Simulation summary

GGA-PBEsol predicts that AlY2N3 (Immm, no. 71) (ε_biax = +2.4% in the (010) plane) (remark: doubtful) has a direction-averaged optical dielectric constant of 9.181 and an orientationally averaged refractive index in the long-wavelength limit of 3.030.
GGA-PBEsol predicts that Ga2SSe2 (I41md) has a direction-averaged optical dielectric constant of 5.811, an orientationally averaged refractive index in the long-wavelength limit of 2.411 and a linear birefringence (e-ray index minus o-ray index) of -0.075.
r2SCAN+D3(BJ)-ATM predicts that MgB2SeS3 (Cm, no. 8) has a direction-averaged optical dielectric constant of 5.270 and an orientationally averaged refractive index in the long-wavelength limit of 2.296.
GGA-PBEsol predicts that In2TlK3I6 (Cm, no. 8) has a direction-averaged optical dielectric constant of 4.341 and an orientationally averaged refractive index in the long-wavelength limit of 2.083.